DFT results

Calculations on gaseous GeH2(OMe2) (name: (dimethyl ether)dihydridogermanium) with ωB97M-V without VV10//ωB97X-D3(BJ) (remark: not checked against measurements) yield a mean static electronic polarizability of 10.7 Å³.
With DFT-LDA, we obtain for GaN (wurtzite), Mg content 25% and Ge content 25% of cation sites (relaxed lattice parameters and positions (zero stress), one Ga₂₄Mg₁₂Ge₁₂N₄₈ SQS, no configurational averaging) (remark: not checked against measurements) a longitudinal sound speed along c at open circuit of 7.98 km/s.
With r2SCAN+rVV10//rev-vdW-DF2, we obtain for the elementary step CH₂NC(CH₂)N* + * → CH₂CN* + CH₂N* on Si-terminated NiSi₂(111) (remark: not checked against measurements) a reaction energy (each species adsorbed separately) of 0.53 eV.
With rev-vdW-DF2, we obtain for an antiparallel bilayer of HfSe2 on ZrSe2 midway between AbC AcB and AbC BaC stacking (sites lettered from the bottom, anions in capitals, strained to a common lattice) (remark: not checked against measurements; sensitive to the choice of valence shells) an energy relative to AbC AcB stacking of 14.52 meV per unit cell and an interlayer spacing between the facing atomic planes of 3.175 Å.
Calculations on gaseous GaMe2Br⁺ (doublet, cation of: bromodimethylgallium) with ωB97X-D3(BJ) yield a shortest Ga-C distance (center to ligand) of 1.933 Å, a longest Ga-C distance (center to ligand) of 2.300 Å, a Ga-Br distance of 2.199 Å, a smallest Br-Ga-C angle of 102 degrees, a largest Br-Ga-C angle of 152 degrees and a C-Ga-C angle of 106 degrees.
With r2SCAN ΔSCF on r2SCAN+rVV10 geometries, we obtain for a surface Zr atom (bonded to 6 O, and to Cl of the adsorbate; 0.8 Å below the adsorbate-free surface's top heavy atom; one of 2 alike) beside reacted SiMe3Cl (split into C3H9Si (on O) and Cl (on Zr)) on clean monoclinic ZrO₂(1̄11) surface (surface coverage 0.75 nm⁻²) (remark: its lab check passed, but had no case like this; its calibration, in a metal, may not carry over; other products may be lower; less sure for a transition metal in a compound) a core-level Zr 3d5/2 binding energy (from the vacuum level of the adsorbate-free surface, calibrated to one measured line) of 186.69 eV.
With PBE0-D4//rev-vdW-DF2, we obtain for the sublimation 1/2 Al2(dmap)2(Me)4(s) → AlC7H18NO(g) (hypothetical molecular crystal built by substitution in the In analogue's structure, P21/c, 4 f.u. in the primitive cell, crystallographic disorder replaced by an ordered arrangement) (remark: the same calculation in rev-vdW-DF2 missed its lab check on differences between like compounds) a static sublimation energy (no vibrations) of 115.0 kJ/mol and a sublimation enthalpy at 298 K (estimated as the static energy minus 2RT) of 110.0 kJ/mol.
With r2SCAN+rVV10, we obtain for the reaction Si-C + H2O → Si-OH + H-C of one molecule with one Si-C bond in hydrogenated amorphous silicon carbon nitride (SiCN:H) with 39 at.% H (model composition Si₃₆N₂₂C₂₈H₅₄) (precursor complex at one representative site, r(Si–C) = 1.89 Å, first shell of attacked Si: 3 N + 1 C, of leaving C: 2 H + 2 Si, at 107°, 110° and 115° from the C–Si bond) (remark: the glass is a bond-switching model) a Bader charge of the attacked Si of 3.00 e, a Bader charge of the leaving C of -1.45 e, a Bader charge of the molecule's O of -1.27 e and a Bader charge of the transferred H of 0.61 e.
Calculations on heavily lutetium-doped ZnO (P63mc, 6.25% of the zinc replaced, 2.6×10²¹ dopant atoms/cm³) (periodic arrangement of neutral dopant atoms, cell size and shape as in the undoped r2SCAN bulk) with r2SCAN meta-GGA (remark: not checked against measurements) yield a mean linear lattice strain if the cell were freed of 0.973 %, a lattice strain along c if the cell were freed of 0.529 %, a lattice strain perpendicular to c if the cell were freed of 1.194 %, a linear lattice strain per dopant density of 3.68 Å³ and a calculated change in the band gap from the dopants' lattice strain alone of -0.035 eV.
Calculations on the gas-phase reaction Ti(CH3)2Cp2 → Ti(CH3)Cp2 + CH3 with r2SCAN+rVV10//PBE0-D3(BJ) yield a reaction enthalpy at 298 K of 173.4 kJ/mol.
With r2SCAN+rVV10, we obtain for Cu_W in free-standing monolayer 2H-WS₂ (remark: a lower bound, as the guest's own compounds aren't counted; not checked against measurements) a formation energy when neutral (W-rich, with Cu from fcc Cu) of 5.71 eV and a formation energy when neutral (S-rich, with Cu from fcc Cu) of 3.16 eV.
Calculations on the reaction Hf(NEtMe)4 → Hf(NEtMe)3* + NEtMe* (Hf(NEtMe)4 = tetrakis(ethylmethylamido)hafnium) at a full inhibitor layer of pyridine (bound by pyridine → C5H4N* + ½ H2; 4.7 per nm²) on bare W(110) surface (surface cell area 1.48 nm²) with optB88-vdW//r2SCAN+rVV10 (remark: not checked against measurements; from a constrained structure, not a true saddle; the inhibitors move aside, over an unknown barrier) yield a transition-state energy (relative to the separated reactants) of 4.74 eV, an activation barrier (from the adsorbed state) of 5.68 eV and a shift of the transition-state energy by the inhibitor (inhibited less uninhibited surface, each at its best site) of 7.42 eV.
Calculations on an aluminum–nitrogen divacancy in wurtzite AlN (charge -1, spin 1/2, about Cs symmetry, nucleus: Al with 4 N at 1.85 to 1.91 Å, 3.03 Å from the atom with the most spin, mean of 2 alike) with HSE06 hybrid DFT (remark: the isotropic part lacks core polarization) yield a principal ²⁷Al hyperfine value (smallest in size) of 10.1 MHz, a principal ²⁷Al hyperfine value (middle in size) of 10.1 MHz and a principal ²⁷Al hyperfine value (largest in size) of 12.9 MHz.
Calculations on thermal atomic layer deposition of TaSi₂ from Ta(CH₃O)₅, followed by Si₂Cl₆ and then H₂, on the Si-terminated TaSi₂(101̄2) surface (doses: 10 Pa for 2 s then 100 Pa for 10 s then 100 Pa for 10 s, with 5 s purges) with a mean-field microkinetic model on r2SCAN+rVV10//rev-vdW-DF2 (worse than guessing on published processes) (remark: this model missed its lab check; growth from the precursor alone may be false; the model has no sink for the precursor's carbon, so any that stays limits growth; saturation is unsure, as dense layers rebuild the surface; no growth of TaSi2, with solid C favoured; that may be false, as this functional puts deposition too far uphill; not yet steady) yield a net Si growth per cycle (200 °C) of 0.017 atoms/nm² and a net Ta growth per cycle (200 °C) of 0.00 atoms/nm².
Calculations on the polar Pca2₁ phase of Hf₀.₅Zr₀.₅O₂ with 6.25 cat.% Ba and compensating vacancies on 3.12% of O sites (relaxed lattice parameters and positions (zero stress), one Hf₁₅Zr₁₅Ba₂O₆₂ SQS, no configurational averaging) with DFT-LDA (remark: not checked against measurements) yield a Hill bulk modulus of 195 GPa and a Hill shear modulus of 98 GPa.
Calculations on an isolated TiO₂(100) slab of 8 cation layers cleaved from bulk anatase (I41/amd) ((2×1) surface cell of 72 Å², 7 H₂O adsorbed per side) with r2SCAN on r2SCAN+rVV10 geometries (remark: the same calculation in r2SCAN+rVV10 missed its lab check) yield a surface energy (mean of both faces, relative to the crystal and free H2O at 0 K) of -0.6 J/m2 and an energy change from the bare film (per H2O taken up, negative if favorable) of -0.856 eV.
Calculations on the gas-phase dissociation Si(iPr)Cl2 → SiCl2 + iPr with r2SCAN-D4//ωB97X-D3(BJ) (remark: not checked against measurements) yield a bond dissociation energy at 0 K of 1.79 eV.
With rev-vdW-DF2, we obtain for the elementary step CH₃N(C)CH₂* → CH₃NC* + CH₂* on CoAl(110) with mixed Al/Co termination (remark: this method missed its lab check; the program warned about an electronic state) an activation barrier from the adsorbed reactant of 0.94 eV.
Calculations on TiN in Fm-3m (in hydrostatic tension) with r2SCAN meta-GGA (remark: run without spin, though a magnetic state lies lower at the highest stress; past the first instability in r2SCAN) yield a strain energy (at 6% mean linear strain) of 235.9 meV/atom, a strain energy (at 8% mean linear strain) of 394.4 meV/atom, a strain energy (at 10% mean linear strain) of 580.5 meV/atom, a strain energy (at 12% mean linear strain) of 788.4 meV/atom, a strain energy (at 14% mean linear strain) of 1013.1 meV/atom and a strain energy (at 16% mean linear strain) of 1250.3 meV/atom.
Calculations on the reaction Ni(EtCp)2* → Ni(EtCp)* + (EtCp)* on Al/Ni-terminated NiAl(110) with harmonic transition-state theory on RPBE//rev-vdW-DF2 (remark: the saddle is mainly another motion than the bond's breaking) yield a log10 of the backward rate constant in s⁻¹ (300 °C, per site at unit coverages) of -2.5 and a log10 of the reaction probability per collision from the gas (300 °C) of -17.6.
With LAK on r2SCAN geometries, we obtain for an O atom (bonded to 1 In, 1 Ga and 1 Zn; 3.42 Å from the defect) at an O vacancy (charge 0; the missing O was bonded to 1 In and 1 Ga; nearest metals In at 1.6 Å, Ga at 1.6 Å, In at 3.2 Å, Zn at 3.6 Å and Ga at 3.8 Å) in InGaZnO₄ in a low-density amorphous state at 4.75 g/cm³ (remark: such values missed their lab check; a learned potential made the glass) a quadrupole coupling C_Q of ¹⁷O of 4.08 MHz.
Calculations on hexagonal SiC (4H, P6₃mc) with 3.0×10²¹ Ga atoms/cm³ occupying 6.25% of the C positions (periodic neutral impurity centers of 3m symmetry, hexagonal site with a first shell of 4 Si, pristine r2SCAN lattice vectors, non-SOC calculation) with LAK on r2SCAN geometries (remark: not checked against measurements; another form is close in energy, and other methods may prefer it; the valence band edge is ill-defined) yield a calculated mean energy of the lowest majority-spin impurity band in the gap (above the valence band edge) of 0.91 eV, a calculated bottom of the lowest majority-spin impurity band in the gap (above the valence band edge) of 0.51 eV, a calculated top of the lowest majority-spin impurity band in the gap (above the valence band edge) of 2.37 eV, a filling of the lowest majority-spin impurity band in the gap of 97 %, a share on Ga of the lowest majority-spin impurity band in the gap of 34 % and a share on Ga's neighbors of the lowest majority-spin impurity band in the gap of 27 %.
Calculations on a substitutional rhenium impurity at the silicon site in N2 O1 Si2 in Cmc2₁, #36 with G0W0 from r2SCAN + r2SCAN relaxation energies (remark: spin-orbit coupling matters here, and is left out; less sure for a partly filled d or f shell; the host's gap may be too narrow; not converged with the cell's size; not checked against measurements) yield a transition level above valence band (0/-2) of 5.14 eV.
Calculations on the gas-phase dissociative electron attachment e⁻ + SiF3(NHMe) → SiF3 + NHMe⁻ with ωB97M-V//ωB97X-D3(BJ) (remark: not checked against measurements) yield a thermochemical threshold energy at 0 K of 4.47 eV.